## Ru (space group P6_3/mmc, #194), ordered alloy formed by replacing 1 out of every 16 Ru atoms with Y, cell formula Ru15Y, SG P-6m2, charge 0, tensile axis [0001], other σij = 0
DFT (r2SCAN) results
remark: run without spin, though a magnetic state lies lower at the highest stress
length of the most stretched Ru–Ru bond at 0% tensile strain: 2.691 Å
length of the most stretched Ru–Ru bond at 1% tensile strain: 2.710 Å
length of the most stretched Ru–Ru bond at 2.5% tensile strain: 2.739 Å
length of the most stretched Ru–Ru bond at 5% tensile strain: 2.796 Å
length of the most stretched Ru–Ru bond at 7.5% tensile strain: 2.879 Å
length of the most stretched Ru–Ru bond at 10% tensile strain: 2.989 Å